{"formula": "Y2SnSe", "sg": "R-3m", "xc": "r2SCAN+rVV10", "optical absorption per unit volume of a small spherical particle in water between 400 and 700 nm [μm²/μm³]": 17, "optical absorption per unit volume of a small spherical particle in water between 700 and 1350 nm [μm²/μm³]": 8.0}
{"formula": "RhPdGe₂", "sg": "#11", "xc": "r2SCAN", "optical absorption per unit volume of a small spherical particle in water between 400 and 700 nm [μm²/μm³]": 12, "optical absorption per unit volume of a small spherical particle in water between 700 and 1350 nm [μm²/μm³]": 4.5}
{"formula": "YPd3Cu8", "sg": "P3m1", "xc": "r2SCAN", "optical absorption per unit volume of a small spherical particle in water between 400 and 700 nm [μm²/μm³]": 17, "optical absorption per unit volume of a small spherical particle in water between 700 and 1350 nm [μm²/μm³]": 5.0}
{"formula": "Ag₂AuZn₈", "sg": "#12", "xc": "r2SCAN", "optical absorption per unit volume of a small spherical particle in water between 400 and 700 nm [μm²/μm³]": 9.5, "optical absorption per unit volume of a small spherical particle in water between 700 and 1350 nm [μm²/μm³]": 2.8}
{"formula": "NiZnGa4", "sg": "P4/mcc", "xc": "r2SCAN", "optical absorption per unit volume of a small spherical particle in water between 400 and 700 nm [μm²/μm³]": 8.6, "optical absorption per unit volume of a small spherical particle in water between 700 and 1350 nm [μm²/μm³]": 2.6}
{"formula": "La4Zn2N", "sg": "C2/m", "xc": "r2SCAN", "optical absorption per unit volume of a small spherical particle in water between 400 and 700 nm [μm²/μm³]": 28, "optical absorption per unit volume of a small spherical particle in water between 700 and 1350 nm [μm²/μm³]": 5.1}
{"formula": "laitakarite (Bi₄Se₂S)", "xc": "r2SCAN+rVV10", "optical absorption per unit volume of a small spherical particle in water between 400 and 700 nm [μm²/μm³]": 7.4, "optical absorption per unit volume of a small spherical particle in water between 700 and 1350 nm [μm²/μm³]": 3.8}
{"formula": "Sr₂MnO₃Cl", "sg": "#129", "xc": "r2SCAN+U", "optical absorption per unit volume of a small spherical particle in water between 400 and 700 nm [μm²/μm³]": 3.9, "optical absorption per unit volume of a small spherical particle in water between 700 and 1350 nm [μm²/μm³]": 5.2}
{"formula": "Ca₈Au₂Al", "sg": "#12", "xc": "r2SCAN", "optical absorption per unit volume of a small spherical particle in water between 400 and 700 nm [μm²/μm³]": 46, "optical absorption per unit volume of a small spherical particle in water between 700 and 1350 nm [μm²/μm³]": 5.6}
{"formula": "Ag3Zn8", "sg": "C2/m", "xc": "r2SCAN", "optical absorption per unit volume of a small spherical particle in water between 400 and 700 nm [μm²/μm³]": 9.3, "optical absorption per unit volume of a small spherical particle in water between 700 and 1350 nm [μm²/μm³]": 2.1}
{"formula": "Ta₄Nb₃Au₂", "sg": "#12", "xc": "r2SCAN", "optical absorption per unit volume of a small spherical particle in water between 400 and 700 nm [μm²/μm³]": 13, "optical absorption per unit volume of a small spherical particle in water between 700 and 1350 nm [μm²/μm³]": 3.9}
{"formula": "CoPd₃Al₆", "sg": "#156", "xc": "r2SCAN", "optical absorption per unit volume of a small spherical particle in water between 400 and 700 nm [μm²/μm³]": 20, "optical absorption per unit volume of a small spherical particle in water between 700 and 1350 nm [μm²/μm³]": 8.0}
{"formula": "Y₂PtZn₅", "sg": "#63", "xc": "r2SCAN", "optical absorption per unit volume of a small spherical particle in water between 400 and 700 nm [μm²/μm³]": 25, "optical absorption per unit volume of a small spherical particle in water between 700 and 1350 nm [μm²/μm³]": 3.1}
{"formula": "La₂Mg₁₅Zn₂", "sg": "#166", "xc": "r2SCAN", "optical absorption per unit volume of a small spherical particle in water between 400 and 700 nm [μm²/μm³]": 12, "optical absorption per unit volume of a small spherical particle in water between 700 and 1350 nm [μm²/μm³]": 2.9}
{"formula": "LaPtSi3", "sg": "I4mm", "xc": "r2SCAN", "optical absorption per unit volume of a small spherical particle in water between 400 and 700 nm [μm²/μm³]": 11, "optical absorption per unit volume of a small spherical particle in water between 700 and 1350 nm [μm²/μm³]": 5.1}
{"formula": "AgNiTe", "sg": "#129", "xc": "r2SCAN", "optical absorption per unit volume of a small spherical particle in water between 400 and 700 nm [μm²/μm³]": 12, "optical absorption per unit volume of a small spherical particle in water between 700 and 1350 nm [μm²/μm³]": 12}